{"formula": "MgGeZnO3", "sg": "P3m1", "xc": "PBE", "reciprocal of the direction-averaged inverse hole effective mass [m_e]": 1.540}